Calculated properties

| compound | case | method | remark | result |
|---|---|---|---|---|
| amorphous As2Se3 | reaction Se-Se + H2 → Se-H + H-Se of one molecule with one Se-Se bond, at one 2.37 Å bond picked for a low transition state, with the attacked Se bonded to 1 Se and 1 As, and the leaving Se to 1 Se and 1 As at an angle of 86° to the bond | r2SCAN+rVV10 | not checked against measurements; a learned potential made the glass | energy of the pre-reaction complex relative to the gas-phase molecule and the bare glass 0.05 eV |
| hydrogenated amorphous silicon carbide (SiC:H) with 42% H (modelled as Si40C44H60) | reaction Si-C + HCl → Si-Cl + H-C of one molecule with one Si-C bond, at one 1.9 Å bond picked for a low transition state, with the attacked Si bonded to 4 C, and the leaving C to 4 Si at angles of 84°, 104° and 136° to the bond | transition-state theory on r2SCAN+rVV10 | not checked against measurements; the glass is a bond-switching model; may be several orders of magnitude too high; the highest of 2 saddles; rough, as the saddle's unstable mode wasn't resolved; no tunnelling or back reaction | log10(k/s⁻¹) at 25 °C, with the molecule already next to the bond 0.4; log₁₀ k_eff (effective rate per bond in s⁻¹, equilibrium with 1 bar gas, 25 °C) -4.1 |